Simulation summary

r²SCAN+rVV10 gives a shorted capacitor of polar (Pca21) Hf0.5Zr0.5O2 (001) between O-ended RuO2(100) electrodes (8 cation planes thick, ordered alloy, rutile RuO2 strained to fit the film, abrupt single-domain model, polarization counted from cubic fluorite, with 1/2 N added for each outermost cation at its top interface) (remark: not checked against measurements; sensitive to spin; such voltages were far off in lab checks, mostly with the wrong sign) a built-in bias from the top-minus-bottom electron barrier difference at zero electric displacement of 0.65 V.

LDA on r²SCAN+rVV10 geometries gives a shorted capacitor of wurtzite AlN (0001) between Ru(0001) electrodes (8 cation planes thick, hcp Ru strained to fit the film, abrupt single-domain model, with 2/3 N added for each outermost cation at its top interface) (remark: not checked against measurements; such voltages were far off in lab checks, mostly with the wrong sign) a built-in bias from the top-minus-bottom electron barrier difference at zero electric displacement of -0.64 V.